Computed values

HSE06 run on LaAuO2 (space group R-3m) finished: computed band gap Eg = 3.73 eV
r2SCAN+rVV10 run on Li9Pd2O4F5 (space group Immm) finished: computed band gap Eg = 1.94 eV
r2SCAN+rVV10 run on BaPbBr4 (space group Pmn2_1) finished: computed band gap Eg = 3.43 eV
HSEsol run on K2AuInSb2 (space group Pmm2) finished: computed band gap Eg = 0.00 eV
r2SCAN run on CaTh2NbSn5 (space group Cmcm) finished: computed band gap Eg = 0.00 eV
r2SCAN+rVV10 run on uranyl hydroxide (UO2(OH)2) (space group R-3m) finished: computed band gap Eg = 2.80 eV
r2SCAN+rVV10 run on HgAl2S4 (space group I-4) finished: computed band gap Eg = 2.55 eV
HSE06 run on Eu2AlTaO6 (space group Fm-3m) finished: computed band gap Eg = 2.12 eV
HSE06 run on Fe2Ga3S7 (space group P1) finished: computed band gap Eg = 1.95 eV
r2SCAN run on TiVNiAl7 (space group I4/mmm), nonmagnetic calculation finished: computed band gap Eg = 0.00 eV
r2SCAN run on VOBr (space group Pmmn) finished: computed band gap Eg = 0.83 eV
r2SCANh run on Ra2GaNbO6 (space group Fm-3m) finished: computed band gap Eg = 4.59 eV
r2SCAN+rVV10 run on K2CaY2S5 (space group R3m) finished: computed band gap Eg = 1.78 eV
PBE run on Ta2Ru5AlB2 (space group P4/mbm) finished: computed band gap Eg = 0.00 eV
r2SCAN run on CaPd5Ge3 (space group Cmcm) finished: computed band gap Eg = 0.00 eV
an optimally tuned hybrid run on KSiBO4 (space group P31c) finished: computed band gap Eg = 9.36 eV
HSE06 run on K4SnSb2F14 (space group P-1) finished: computed band gap Eg = 5.73 eV
HSE06 run on H2O (space group Cmc21) finished: computed band gap Eg = 7.38 eV [experiment: H2O (ice, P63/mmc): optical gap 7.4 eV (ultraviolet absorption edge)]
HSE06 run on neodymium oxyselenide (Nd2O2Se) (space group P-3m1) (remark: 4f levels left out) finished: computed band gap Eg = 3.12 eV
GW (G₀W₀@r2SCAN) run on Ca3(CO2)(SO4)3 (space group C222) finished: computed band gap Eg = 9.56 eV
PBEsol run on Bi4O5Se (space group P-1) finished: computed band gap Eg = 0.68 eV
HSE06 run on PdTeI4 (space group P2_1/c) finished: computed band gap Eg = 1.08 eV
HSE06 run on lithium cuprate (Li2CuO2) (space group Immm) finished: computed band gap Eg = 3.47 eV
HSE06 run on BTO (BaTiO3) (space group P2_1/c) finished: computed band gap Eg = 3.64 eV [experiment: BaTiO3 (P4mm): band gap 3.4 eV]